DFT results

We ran RPBE//rev-vdW-DF2 on the reaction Cu(C2H4)* → Cu* + C2H4* on Al/Cu-terminated η2-CuAl(001) (axes b < c < a) (remark: this method puts whole depositions too far uphill) and found that its ΔE_r (each adsorbed species calculated separately) is -0.20 eV.
We ran HSE06-D3(BJ)//r²SCAN+rVV10 on the etch step (*O)3SiF + HF(g) + H2O(g) → (*O)2SiF2 + *OH + H2O(g) (HF breaking the Si-O back bond, with H2O as the proton's relay) on α-cristobalite SiO₂(101) with 4.9 × 10¹⁴ NH₂ cm⁻² (1.63 nm² cell) (remark: not checked against measurements; the surface is metastable, as it has a lower form) and found that its E(separated products) − E(separated reactants) is 0.17 eV, its net energy change from separated reactants to separated products at the best site located is -0.37 eV and its reaction energy from separated reactants to adsorbed products is -0.29 eV.